Crystal; Space group; Case; Theory; Remark; Result
monoclinic HfO₂; -; scandium–zirconium complex (Sc(Hf)–Zr(Hf)), charge 0, spin 1/2, about C1 symmetry, nucleus: Hf with 7 O at 2.04 to 2.23 Å, 2.23 Å from the atom with the most spin; DD-PBE0 on HSE06 geometries; -; spin-up minus spin-down electron count in the atom's Voronoi cell -0.011 electrons
HfSiO4; I41/amd; Mn on Hf's site, charge -2, spin 5/2, about D2d symmetry, nucleus: Mn with 8 O at 2.17 to 2.42 Å, part of the defect and with the most spin; HSE06; -; "spin-up minus spin-down electron count in the atom's Voronoi cell 4.693 electrons; spin-up minus spin-down s occupation in the atom's PAW sphere 0.017 electrons; net p-electron spin within the atom's projector augmented-wave sphere 0.016 electrons; atomic d spin population ρ_d (PAW sphere) 4.595 electrons"
Si; -; bismuth–nitrogen complex (Bi(Si)–Nᵢ), charge +1, spin 1/2, about Cs symmetry, nucleus: Si with 4 Si at 2.34 to 2.36 Å, 5.73 Å from the atom with the most spin, mean of 2 alike; PBEsol on HSE06 geometries; sensitive to the k-mesh; spin-up minus spin-down electron count in the atom's Voronoi cell 0.009 electrons
monoclinic ZrO₂; -; gallium–vacancy complex (Ga(Zr)–Va(O)), charge -2, spin 1/2, on the O site with 3 Zr at a mean 2.09 Å, about C1 symmetry, nucleus: Zr with 7 O at 2.04 to 2.27 Å, 3.46 Å from the atom with the most spin; HSE06; -; "spin-up minus spin-down electron count in the atom's Voronoi cell 0.012 electrons; spin-up minus spin-down s occupation in the atom's PAW sphere 0.003 electrons; atomic d spin population ρ_d (PAW sphere) 0.009 electrons"